Calculated properties

crystal; space group; case; functional; remark; result
RhAl; Pm-3m; stoichiometric crystal; RPBE + transition-state theory with r2SCAN vibrations; "the same calculation in r2SCAN missed its lab check on diffusion in compounds; a lower path may exist"; "Arrhenius activation energy at 300 °C of the net-transport (not tracer) diffusivity of Rh 3.51 eV; log10 of the net-transport (not tracer) diffusivity of Rh in cm²/s at 100 °C -49.6; log10 of the net-transport (not tracer) diffusivity of Rh in cm²/s at 300 °C -33.1; log10 of the net-transport (not tracer) diffusivity of Rh in cm²/s at 400 °C -28.5"
Rh2Si; Pnma; 0.2 at.% excess Si; r2SCAN + transition-state theory with r2SCAN vibrations; "this method missed its lab check on diffusion in compounds; a lower path may exist"; "Arrhenius activation energy at 300 °C of the net-transport (not tracer) diffusivity of Rh (along b) 1.42 eV; log10 of the net-transport (not tracer) diffusivity of Rh in cm²/s at 100 °C (along b) -22.3; log10 of the net-transport (not tracer) diffusivity of Rh in cm²/s at 300 °C (along b) -15.7; log10 of the net-transport (not tracer) diffusivity of Rh in cm²/s at 400 °C (along b) -13.8; prefactor of the net-transport (not tracer) diffusivity of Rh (along b) 0.0007 cm²/s; activation volume of the net-transport (not tracer) diffusivity of Rh (along b) 0.75 atomic volumes"